First-principles data

r2SCAN gives AlAgCa2 (space group P4/mmm) a real part of the relative permittivity at 633 nm of -1.7 and an ε2 at 633 nm of 7.8. r2SCAN predicts that Al2Ni3V (space group P4/mmm) has a mean imaginary dielectric constant ε₂ due to interband transitions at wavelengths of 800 to 2500 nm of 37. r2SCAN+rVV10 predicts that La4PtSe3 (space group Cmmm) has a stiffness coefficient c44 of 24.2 GPa, a stiffness coefficient c55 of 50.5 GPa and a stiffness coefficient c66 of 23.4 GPa. r2SCAN predicts that AlInMgY (space group Pmmm) has a Vzz(In) of 10.8 ×10²¹ V/m², an EFG asymmetry parameter η at the In site of 0.78, an In quadrupolar coupling magnitude of 203 MHz, a highest In NQR frequency of 32.0 MHz, a Vzz(Al) of 2.36 ×10²¹ V/m² and an EFG asymmetry parameter η at the Al site of 0.83. In the lab, MnCu2GeS4 (Pmn21) shows a band gap of 1.9 eV. HSE06 gives wurtzite-stannite MnCu2GeS4 a theoretical band-gap energy of 2.06 eV. r2SCAN predicts that In3RhBa (space group Pnma) has an average volume per atom of 25.9 A^3/atom. r2SCAN+U gives ScCoSr2O5 (space group P21) an elastic shear modulus of 43.5 GPa, an E-modulus of 110 GPa, a Poisson's ratio of 0.27, a density ρ of 4.95 g/cc, a bulk modulus of 75.6 GPa and a universal elastic anisotropy (AU) of 2.1. r2SCAN+rVV10 predicts that Cs2GeSe3 (space group C2/m) has an average volume per atom of 37.0 A^3/atom. r2SCAN predicts that GaAuS2 (space group Pc) has a hole effective mass at 3 degrees from the crystallographic c direction of 0.45 mₑ, a mh* (3° from a*) of 0.67 mₑ and a m*h,b of 6.9 mₑ. r2SCAN predicts that Pd4MnLa2Ge3 (space group P-4m2) has a number of electrons in occupied 4d states per Pd atom of 9.2, a band center ε_4d − EF of occupied Pd states of -3.61 eV, a number of electrons in occupied 4s states per Ge atom of 1.4, a band center ε_4s − EF of occupied Ge states of -8.88 eV, a number of electrons in occupied 4p states per Ge atom of 2.9 and a band center ε_4p − EF of occupied Ge states of -3.00 eV. r2SCAN gives IrNb2Ti3 (space group Cmmm) a number of electrons in occupied 3d states per Ti atom of 2.8, a band center ε_3d − EF of occupied Ti states of -1.63 eV, a number of electrons in occupied 4d states per Nb atom of 4.5, a band center ε_4d − EF of occupied Nb states of -1.58 eV, a number of electrons in occupied 5d states per Ir atom of 7.9 and a band center ε_5d − EF of occupied Ir states of -3.42 eV. r2SCAN gives ZnPr2BaS5 (space group I4/mcm) an average volume of barium atoms by Bader partitioning of 26.5 Å³, an average volume of praseodymium atoms by Bader partitioning of 19.1 Å³, an average volume of zinc atoms by Bader partitioning of 12.3 Å³ and an average volume of sulfur atoms by Bader partitioning of 27.7 Å³. r2SCAN gives LiHg3 (space group P63/mmc) a DOS at the Fermi level (SOC included) of 0.28 per eV per atom. r2SCAN gives PaNiSrS3 (space group Cmcm) an electron effective mass for density of states calculations of 2.2 mₑ, an effective density of states at the conduction band edge at room temperature of 8e+19 cm⁻³, an energy offset of the next same-spin conduction band of 0.00 eV, a hole effective mass of 1.6 mₑ, an effective hole mass for density of states calculations of 2.9 mₑ and an effective DOS Nv (T = 300 K) of 1.3e+20 cm⁻³. r2SCAN gives MnPt2Ga2 (space group Pmmn) a mean Bader charge on manganese atoms of 0.98 e, a mean Bader charge on platinum atoms of -1.15 e and a mean Bader charge on gallium atoms of 0.67 e. r2SCAN predicts that AlPt3Y2Si4 (space group P-4m2) has a plasma energy ħω_p of 4.54 eV, an rms Fermi velocity ⟨v_F²⟩^(1/2) of 7.18 ×10⁵ m/s, a resistivity–mean free path product (ρλ) of 18.3 ×10⁻¹⁶ Ω m², a minimum plasma frequency of 2.90 eV, a largest principal value of ωp of 5.17 eV and a resistivity–mean free path product along the best axis of 14.9 ×10⁻¹⁶ Ω m². r2SCAN+U predicts that BaCuCo2F8 (space group P-1) has a Cu quadrupolar coupling magnitude of 117 MHz, a highest Cu NQR frequency of 60.5 MHz, a Vzz(Co) of 6.58 ×10²¹ V/m², an EFG asymmetry parameter η at the Co site of 0.82, a Co quadrupolar coupling magnitude of 66.8 MHz and a highest Co NQR frequency of 13.3 MHz. r2SCAN+U predicts that PdFeTeO6 (space group P42nm) has a Vzz(Fe) of 2.69 ×10²¹ V/m², an EFG asymmetry parameter η at the Fe site of 0.56, a Vzz(Te) of -3.42 ×10²¹ V/m² and an EFG asymmetry parameter η at the Te site of 0.48. r2SCAN gives AuPd2Rh (space group R-3m) a number of electrons in occupied 4d states per Rh atom of 8.1, a band center ε_4d − EF of occupied Rh states of -2.56 eV, a number of electrons in occupied 4d states per Pd atom of 9.3, a band center ε_4d − EF of occupied Pd states of -2.61 eV, a number of electrons in occupied 5d states per Au atom of 9.7 and a band center ε_5d − EF of occupied Au states of -4.27 eV. r2SCAN predicts that Pd4ZrHf2As4 (space group Pm) has a Pd–As nearest-neighbor distance of 2.46 Å, a Zr–As nearest-neighbor distance of 2.65 Å and a Hf–As nearest-neighbor distance of 2.74 Å. r2SCAN+rVV10 predicts that Si2O3Cl2 (space group R-3) has an electron effective mass for density of states calculations of 0.60 mₑ, an effective density of states at the conduction band edge at room temperature of 1.2e+19 cm⁻³, an E_CB2 − E_CB1 of 1.31 eV, a hole effective mass of 7.2 mₑ, an effective hole mass for density of states calculations of 7.8 mₑ and an effective DOS Nv (T = 300 K) of 5.5e+20 cm⁻³. r2SCAN+U+rVV10 predicts that MoK3Cl6 (space group P21/c) has a splitting between the top valence band and the next same-spin band of 0.00 eV. r2SCAN predicts that Sr2Cu3InGe4 (space group P-4m2) has an imaginary dielectric function ε2 (interband only) at 0.5 eV of 62, an imaginary dielectric function ε2 (interband only) at 0.75 eV of 27, an imaginary dielectric function ε2 (interband only) at 1 eV of 16, an imaginary dielectric function ε2 (interband only) at 1.25 eV of 11, an imaginary dielectric function ε2 (interband only) at 1.5 eV of 12 and an imaginary dielectric function ε2 (interband only) at 2 eV of 14. HSE06 gives Ta2CrHg2Se6 (space group C2/m) a theoretical band-gap energy of 0.00 eV. r2SCAN+SOC predicts that HgKRbSe (space group F-43m) has a spin splitting ΔEVB of 0.00 meV, a k-linear spin-splitting coefficient of the valence band of 0.08 eV Å, a conduction band spin-splitting energy of 6 meV and a spin-splitting parameter α of the conduction band of 0.24 eV Å. r2SCAN+rVV10 gives C10H8MnN14 (space group P-1) a C–H nearest-neighbor distance of 1.08 Å, a N–N nearest-neighbor distance of 1.13 Å, a C–N nearest-neighbor distance of 1.34 Å, a C–C nearest-neighbor distance of 1.38 Å and a Mn–N nearest-neighbor distance of 2.19 Å. r2SCAN shifted to the HSE06 gap predicts that BaPt4As6 (space group C2/c) has a refractive index extrapolated to infinite wavelength of 4.33, an electronic dielectric constant of 18.8, a refractive index at 589 nm of 5.05, a birefringence in the long-wavelength limit of 0.094, a Δn at 589 nm of 0.581 and a photon energy hν at the 1 per micron onset of direct absorption of 0.87 eV. r2SCAN gives Ga2CuPt4Fe (space group P4/mmm) an unscreened free-carrier plasma energy ħω_p of 6.39 eV, a lowest bare plasma energy over all polarisations of 4.87 eV, a lowest plasmon frequency of 18.96 eV, a −Re(ε)/Im(ε) at a wavelength of 633 nm of 0.15, a solar absorptance αs (opaque) of 39 % and a fraction of daylight transmitted by a 10-nm-thick film of 27 %. r2SCAN gives PuSr3N4 (space group Fmm2) an E_f of -1.04 eV/atom. r2SCAN predicts that CuPt4Ca2P3 (space group P-4m2) has a number of electrons in occupied 5d states per Pt atom of 8.9, a band center ε_5d − EF of occupied Pt states of -4.15 eV, a number of electrons in occupied 3d states per Cu atom of 9.8, a band center ε_3d − EF of occupied Cu states of -2.89 eV, a number of electrons in occupied 3p states per P atom of 3.9 and a band center ε_3p − EF of occupied P states of -4.98 eV. r2SCAN gives BiBaO3 (space group Imma) a number of electrons in occupied 2p states per O atom of 5.1 and a band center ε_2p − EF of occupied O states of -3.18 eV. r2SCAN gives ErMg (space group Pm-3m) a g(EF) of 1.15 per eV per atom.